Calculated properties

## Al2 In1 N3 (P-3m1, trigonal)
PET-MAD-S 1.6 (machine-learned potential) results
energy of formation: -0.84 eV/atom

## Ru3Rh (P-6m2)
PET-OMat-S (machine-learned potential) results
energy of formation: 0.00 eV/atom

## Ga1 Se2 Tl1 (I4/mcm, tetragonal)
DFT-PBEsol results
energy of formation: -0.53 eV/atom

## Cu1 Ga1 Ni1 (P3m1, trigonal)
DFT (LDA) results
energy of formation: -0.04 eV/atom

## Sn2ZnO3 (P-3m1)
DFT-PBEsol results
energy of formation: -0.98 eV/atom

## ordered In0.5Sc0.5N (P3m1, trigonal)
DFT-PBE results
energy of formation: -0.95 eV/atom

## IrCuAl2 (P4/mmm)
PET-OMat-S (machine-learned potential) results
energy of formation: -0.57 eV/atom

## Cd1 Pb1 Se2 (R-3m, rhombohedral)
revPBE results
energy of formation: -0.56 eV/atom

## Cu2 Ru1 (I4/mmm, tetragonal)
PW91 results
remark: doubtful: it includes the strain energy of another functional's geometry
energy of formation: 0.24 eV/atom

## Se4 Ta1 Tl3 (I-43m, cubic)
MACE-MPA-0 (machine-learned potential) results
energy of formation: -0.61 eV/atom

## half-Heusler MgNiSb (F-43m)
DFT-PBEsol results
energy of formation: -0.43 eV/atom

## Cd1 N1 Ti3 (Pm-3m, cubic)
DFT-PBEsol results
energy of formation: -0.93 eV/atom